Calculated properties

Q: What does r²SCAN+rVV10 give for wurtzite AlN with B on 16.7% of the cation sites ((0001) film at -1% biaxial strain, one quasi-random Al40B8N48 cell, uniform polarization reversal through the layered hexagonal structure)?
A: The P_s along c (ΔP/2) is 147.8 μC/cm2, the mean anion–cation relative displacement is 1.178 Å and the average effective charge carried by an anion during switching is -2.95 e.

Q: What does HSE06-D3(BJ)//r²SCAN+rVV10 give for the reaction Al* + F* + HNMe2(g) → Al(NMe2)* + HF(g) at a top Al atom (originally bonded to 5 F) on α-AlF3(11-20) (1.39 nm² cell) (remark: not checked against measurements)?
A: The ΔE_uptake of the ligand is 0.63 eV.

Task: estimate the PBEsol ΔSCF on r²SCAN geometries result for C replacing O neighboring N replacing O (C_O–N_O) in Hf1 O4 Zr1 in Pc, #7 (polar orthorhombic phase, Hf and Zr in alternate (001) planes, charge +3, on the O site with 2 Hf at 2.04 to 2.13 Å and 1 Zr at 2.17 Å and the O site with 2 Hf at 2.13 to 2.25 Å and 2 Zr at 2.13 to 2.26 Å, atom: C with 1 N at 1.31 Å, 1 O at 1.38 Å, 2 Hf at 2.32 to 2.57 Å and 1 Zr at 2.50 Å, part of the defect) (remark: such values missed their lab check).
Answer: C 1s XPS chemical shift vs. C on the O site (q = -2) 7.05 eV

Task: estimate the r²SCAN with HSE06 band edges result for the Ti interstitial (Ti_i) in rutile SnO2 (with the pure elements as reservoirs) (remark: a lower state may be missing; an unsure finite-size correction; not checked against measurements).
Answer: formation energy (E_F = E_g/2) -4.73 eV and most stable charge state with the Fermi level at midgap 4 e

Q: What does LAK on r²SCAN geometries give for Ia-3 In2O3 containing 1.9×10²¹ Si atoms/cm³ in place of 6.25% of the In atoms (periodic array of neutral dopants, site beside 6 O, at the undoped r2SCAN lattice, site symmetry -3, no spin-orbit coupling) (remark: not checked against measurements; another form is close in energy, and other methods may prefer it)?
A: The ε_F − ε_c is 1.638 eV.

Task: estimate the DFT-r2SCAN result for an O atom (bonded to 2 Ga and 1 Zn; 3.44 Å from the defect) at interstitial H (charge -1; as H on metal; nearest metals Zn at 1.6 Å, Ga at 2.2 Å, Ga at 2.4 Å, Ga at 2.9 Å and Ga at 3.0 Å) in amorphous Ga-Zn-O with Ga:Zn = 1:1 (remark: such values missed their lab check; a learned potential made the glass; usually not the lowest form at this charge).
Answer: ¹⁷O quadrupolar coupling constant C_Q 4.79 MHz and EFG asymmetry parameter η 0.55

Task: estimate the rev-vdW-DF2 result for RuO on the Al-terminated (100) surface of RuAl precovered with 20.5 O/nm² (1.07 nm² cell) (remark: the surface itself rearranges; the layer rearranges into a higher form than its reference, and a lower one may exist; the layer has a lower arrangement that the search missed; may include a further rebuilding of the surface).
Answer: smallest bond length between Ru of the adsorbate and Al of the surface 2.43 Å, smallest bond length between O of the adsorbate and Al of the surface 1.77 Å and length of the Ru–O bond in the adsorbed state 2.05 Å

Q: What does ωB97M-V//ωB97X-D3(BJ) give for gas-phase negative ion formation via e⁻ + GeH2FCl → GeH2Cl⁻ + F (remark: not checked against measurements)?
A: The 0 K thermochemical threshold energy is 3.01 eV.

Q: What does DFT-HSE06 give for KNb4O5F in P4/mmm (r2SCAN structure)?
A: The specific Sharvin conductance, (001) plane is 0.0538 ×10¹⁵ S/m², the specific Sharvin conductance, (100) plane is 0.249 ×10¹⁵ S/m², the specific Sharvin conductance, (110) plane is 0.215 ×10¹⁵ S/m², the specific Sharvin conductance, (101) plane is 0.223 ×10¹⁵ S/m² and the specific Sharvin conductance, (111) plane is 0.205 ×10¹⁵ S/m².

Task: estimate the B3LYP-D4/C-PCM with no outer waters result for aqueous [MoO3Cl]⁻ (tetrahedral, singlet).
Answer: d(Mo–Cl) 2.330 Å and length of the terminal Mo–oxo bond 1.728 Å

Q: What does DD-PBE0 give for a single N-for-O substitution in amorphous-phase InGaZnO4 (at an O site originally bonded to Zn at 1.97 Å, In at 2.06 Å, In at 2.20 Å, In at 2.21 Å, Fermi level at the conduction band minimum, against ½N2 and ½O2) (remark: a learned potential made the glass; not checked against measurements, and a related check on crystals missed; a single hole may be bound too weakly; one site in one model)?
A: The formation energy in charge state 0 is 4.92 eV.

Q: What does CCSD(T)//PBE0-D3(BJ) give for the gas-phase reaction In(NEt2) → InH + EtN=CHMe (remark: not checked against measurements; the saddle lies below the separated products)?
A: The ΔH‡_298K for a single step is 119.8 kJ/mol.

Q: What does DFT-r2SCAN give for cleavage through a sheet of Sc on Cu sites in the (111) plane of Cu in Fm-3m (4.52 Sc per nm² or 1 per 4 primitive cells of the plane, neutral cell, cut between atomic planes 2.06 Å apart, with Sc in the crystal before cleaving)?
A: The partial charge on scandium from Bader analysis is 1.46 e, the d_min(Sc-Cu) is 2.527 Å and the expansion perpendicular to the sheet is 0.23 Å.

Task: estimate the LAK + defect scattering theory result for Ga replacing Si (Ga_Si) in Ni1 Si1 in Pnma, #62 (remark: not checked against measurements).
Answer: average residual resistivity per at.% over crystal directions, dilute limit 1.23 μΩ cm per at.%

Task: estimate the HISS + transition-state theory with a kT/h prefactor result for V_O near the a-Al2O3/a-In3GaZn2O8 interface (6.7 Å into the amorphous In3GaZn2O8 from interface 2, total charge +2, reaction: H in the O vacancy + H on a nearby anion → the vacancy + H2) (remark: one path at one site in one model; an end point may not be fully relaxed; not checked against measurements).
Answer: log10 k_f (k_f in s⁻¹, ZPE-corrected) at 125 °C 10.8 and log10 k_f (k_f in s⁻¹, ZPE-corrected) at 400 °C 11.9

Task: estimate the ωB97M-V//ωB97X-D3(BJ) result for the splitting of a free PI2 molecule into neutral PI and I fragments (remark: not checked against measurements).
Answer: 0 K bond dissociation energy 1.97 eV